Formula  Space group  Case  Theory  Remark  Result
H/Si(100)-(2×1) with one H at each end of every dimer  -  reaction Si-H* + Si2H6 → Si-SiH3* + SiH4 (ligand exchange on a hydrogen-ended surface), periodic cell with a 1.18 nm² cross section  transition-state theory on rev-vdW-DF2//r2SCAN+rVV10  not checked against measurements  common logarithm of the reaction rate in s⁻¹ per open site under 1 Torr of reactant gas at 100 °C -21.4; common logarithm of the reaction rate in s⁻¹ per open site under 1 Torr of reactant gas at 200 °C -16.5; common logarithm of the reaction rate in s⁻¹ per open site under 1 Torr of reactant gas at 300 °C -13.2; common logarithm of the reaction rate in s⁻¹ per open site under 1 Torr of reactant gas at 400 °C -10.9; log10 of the rate constant (s⁻¹) for reaction from the adsorbed state at 100 °C -15.3; log10 of the rate constant (s⁻¹) for reaction from the adsorbed state at 200 °C -9.4
NiSi  Pnma  free-standing 1.84 nm thick (010) film, 11 atomic layers, with 3.5 H atoms/nm² adsorbed in an ordered layer on the top face  r²SCAN  -  DOS at EF per conductor atom 0.315 states/(eV atom)
gaseous InCl(PH3)⁺  -  doublet, cation of: chloro(phosphine)indium  ωB97X-D3(BJ)  -  internuclear separation R(In–Cl) 2.290 angstrom; internuclear separation R(In–P) 2.673 angstrom; Cl–In–P valence angle 102 degrees
the reaction AlH3Br* → AlH2Br* + H* on Al-terminated Al3Ta(110)  -  -  RPBE//rev-vdW-DF2  -  forward activation barrier from the adsorbed reactant 0.19 eV
V_OH defect (one H inside an O vacancy) in a-In-Ga-Zn-O with In:Ga:Zn = 1:2:1  -  -  HSE  a learned potential made the glass; not checked against measurements; leaves out levels buried in the valence band; some of its traps are shallow in r2SCAN, and may ionise in a larger cell  σ of the occupied KS defect level over sites, charge -1 0.40 eV
SiMe4 adsorbed on fluorinated monoclinic HfO2(-111), with 18.3 F per nm²  -  molecular adsorbate, areal density 0.76 nm⁻²  rev-vdW-DF2//r2SCAN+rVV10  not checked against measurements; the surface is metastable, as it has a lower form; a bond of the surface opens  E_slab+ads − E_slab − E_ads,free -0.31 eV
reaction [In(CH3N5)(OH)(H2O)4]²⁺ ⇌ [In(CH3N5)(OH)2(H2O)3]⁺ + H⁺ in aqueous solution  -  ligand, in any protonation state: 5-aminotetrazolate  ωB97M-V/SMD//B3LYP-D4 with no outer waters and a literature proton hydration energy  this method missed its lab check; the method's mean absolute error on like measurements is 4.1 log units  pKa value at 25 °C 2.8; standard free energy of reaction (ΔG°_r, 25 °C) 15.8 kJ mol⁻¹
an O vacancy in a stack of monoclinic HfO2(010) between W(110) electrodes with 5.6 more O per nm²  -  3.9 Å from the electrode's outer plane at interface 1, in the monoclinic HfO2, at a site bonded to 3 Hf, 9.4×10¹³ per cm²  LAK  one site in one model; includes a wider rearrangement of the stack; not checked against measurements  defect formation energy at the electrode Fermi level, referenced to O2 molecules 5.88 eV; scavenging energy for moving this site's O to an interstitial site inside the electrode (negative = favourable) 6.54 eV; segregation energy of this site's O to the nearer interface (negative = segregation favored) 1.97 eV
hydroxyl-covered monoclinic ZrO2(-111) with a bridging OH density of 4.5 × 10¹⁴ cm⁻²  -  surface O atom (bonded to Zr, and to Zr of the adsorbate; 0.6 Å above the adsorbate-free surface's top heavy atom) beside the adsorbed product of the step (O)2Zr(NMe2)2* + H2O → (O)2Zr(NMe2)(OH)* + HNMe2 (earlier: Zr(NMe2)4 binds at O-H and loses NMe2 as HNMe2, then the grafted group loses NMe2 as HNMe2 to another O-H), areal coverage of 0.75 per square nanometer  HSE06 ΔSCF on r2SCAN+rVV10 geometries  its lab check passed, but had no case like this; the product may have lower forms  O 1s XPS binding energy referred to the vacuum level of the surface before adsorption and calibrated to a single measured peak 533.75 eV; ΔBE(O 1s) vs. the substrate peak -0.88 eV
SiHMe3 adsorbed on bare CoSi2(111), ending in a Si-Co-Si trilayer  -  coverage 0.91 per nm², intact  rev-vdW-DF2  not checked against measurements; at best metastable, as a reacted form is lower in r2SCAN+rVV10  E_slab+ads − E_slab − E_ads,free -0.43 eV
MeCHO adsorbed on Ru(0001), with a full layer of H in fcc hollows  -  molecular adsorbate, areal density 0.99 nm⁻²  rev-vdW-DF2  not checked against measurements; at best metastable, as a reacted form is lower in r2SCAN+rVV10  E_slab+ads − E_slab − E_ads,free -0.25 eV
SiF2N(CH3)2* → SiFN(CH3)2* + F* on the Si-terminated C54-TiSi2(111) surface  -  -  optB88-vdW//rev-vdW-DF2  the same calculation in rev-vdW-DF2 missed its lab check  forward activation barrier from the adsorbed reactant 0.84 eV
gaseous GeH3(NiPr2)⁺  -  doublet, cation of: (diisopropylamino)germane  ωB97X-D3(BJ)  -  vibrational zero-point energy 5.997 eV
hafnium zirconate  No. 7  Al_Hf, alloy with ordered site occupancies, energetically preferred defect structure taken separately for each charge  HSE  not checked against measurements  ΔE^f (q = -1, EF = Ev, hydrostatic, ΔV/V0 = -1.5%) -53 meV; ΔE^f (q = -1, EF = Ev, hydrostatic, ΔV/V0 = +1.5%) 38 meV; formation energy at +2% (001) biaxial strain relative to the unstrained crystal, charge state -1, Fermi level at the valence band maximum 2 meV; change in defect formation energy at -1% strain under uniaxial stress along [100], charge state -1, Fermi level at the VBM -8 meV; change in defect formation energy at +1% strain under uniaxial stress along [100], charge state -1, Fermi level at the VBM -10 meV
VSi2  P6222  (11-21) surface, outer planes as cut: VSi2/Si/VSi/VSi2 at depths of 0.0/0.3/0.4/1.8 Å  optB88-vdW//rev-vdW-DF2  not checked against measurements  surface energy per unit area 2.52 J/m²
gas-phase dissociation GaH3(thf) → GaH2(thf) + H  -  thf: tetrahydrofuran  CCSD(T)//ωB97X-D3(BJ)  not checked against measurements  ΔE_diss(0 K) 3.57 eV